- NaCaCl$_3$(10-17) surface in R-3: r2SCAN meta-GGA (remark: perhaps lowered by a distortion) γ$_{surf}$ 0.22 J m⁻²
- Cr2B in I4/mcm, (211) surface, no spin: r2SCAN meta-GGA γ$_{surf}$ 3.63 J m⁻²
- bayerite ATH in P2$_1$/c: r²SCAN+rVV10 crystal density 2.59 g/cc, signed distance to the hull of all other phases (positive above) 15 meV atom⁻¹, cohesive energy (E$_{coh}$) 4.67 eV atom⁻¹; vs measured: Al(OH)3 (hexagonal AH3): density = 2.42 g/cm³
- Ba$_2$(CN$_2$)Cl$_2$ in C2/m: HSE06 hybrid DFT computed E$_g$^dir 5.36 eV
- Cu$_3$Nb$_2$O$_8$ in P-1: r²SCAN+U shear modulus of elasticity 55 GPa, modulus of elasticity 143 GPa
- Ti3Se in I-4: r2SCAN meta-GGA cell volume per atom 16.2 Å³ per atom
- Cd$_2$SnSe$_4$ in Imma: r²SCAN+rVV10 enthalpy of formation -0.55 eV atom⁻¹
- Na$_4$ZnO$_3$ in Cc: r²SCAN+U computed band gap E$_g$ 1.77 eV
- TiRe in Pm-3m: DFT (PBEsol) bulk modulus 246 GPa
- BaFeTeO$_6$ in P312, start: r²SCAN+U: G0W0@r²SCAN+U bandgap from one-shot GW on top of r2SCAN+U 1.61 eV, smallest direct QP gap between same-spin bands from one-shot GW on r2SCAN+U 1.73 eV, conduction band edge spin splitting (G0W0 on r2SCAN+U) 1.12 eV, valence band edge spin splitting (G0W0 on r2SCAN+U) 1.08 eV
- Y4CoTe in R3m: r2SCAN meta-GGA enthalpy of formation -0.50 eV atom⁻¹
- BaSrMgTeO$_6$ in P4/nmm: r2SCAN meta-GGA cell volume per atom 12.9 Å³ per atom
- Mo$_2$Mn$_3$Si(11-20) surface in P6$_3$/mmc: r2SCAN meta-GGA γ$_{surf}$ 2.16 J m⁻²
- Ta$_2$CrB$_2$ in P4/mbm: DFT (PBEsol) shear modulus of elasticity 222 GPa, modulus of elasticity 533 GPa
- OsGe(211) surface in P2$_1$3: r2SCAN meta-GGA (remark: may be polar) γ$_{surf}$ 1.84 J m⁻²
- Hf$_2$Co$_{12}$P$_7$ in P-6: r2SCAN meta-GGA shear modulus of elasticity 120 GPa, modulus of elasticity 308 GPa